compound & space group & case & theory & theoretical energy gap [eV] & experiment \\
\hline
Sc5GaN6 & P3m1 & cell parameters taken from In5GaN6 & DFT (LDA) & 2.34 & - \\
ZnSnSb2 (zinc tin antimonide) & I-42d & under uniaxial strain of +1.6% in the [001] direction, other dimensions fixed & DFT-PBEsol & 0.00 & unstrained ZnSnSb2 (chalcopyrite, I-42d): band gap = 0.4 eV (298 K) \\
HfMoN2 & P3m1 & - & AM05 & 0.00 & - \\
α-beryllium monoxide & - & - & PW91 & 7.60 & band gap = 10.59 eV (ground-state structure, not zinc-blende; at Γ) \\
AlB6N7 & Fmm2 & at 1 GPa & WC & 2.98 & - \\
Ga2AlAs3 & P-4m2 & P-4m2 order with 22% unlike pairs & DFT-HSE06 & 1.71 & - \\
HfTiGe2Si2 & C2 & +1.2% biaxial strain in the (001) plane & DFT-PBEsol & 0.00 & - \\
ordered Ge2.5Si0.5N4 & R-3m & (0001)-plane biaxial strain: -0.8% & PBE0@PBE & 4.13 & - \\
YErV2O8 & I-4 & (001)-plane biaxial strain: +3% & DFT-HSE06 & 4.17 & - \\
MgCd3S2Se2 & Cm & -3% biaxial strain in the (001) plane & WC & 0.90 & - \\
GaAlN2 & P3m1 & - & HSE06@PBE & 3.97 & - \\
ordered Ga0.75Sc0.125In0.125N & R-3m & - & DFT-PBE & 0.65 & - \\